First-principles data

compound; system; functional; remark; P 2p core-level shift with respect to P_Ga in the +2 charge state [eV]; P 2p initial-state CLS vs. P_Ga (q = +2) [eV]; core-hole screening contribution to the P 2p binding-energy shift with respect to substitutional P_Ga with charge +2 [eV]
hexagonal GaN; P-Ca pair (P_N–Ca_Ga), charge +1, atom: P with 1 N at 1.82 Å, 3 Ga at 2.16 to 2.28 Å and 1 Ca at 2.64 Å, part of the defect; r²SCAN ΔSCF; such values missed their lab check, which had only other elements; -4.19; -3.66; -0.53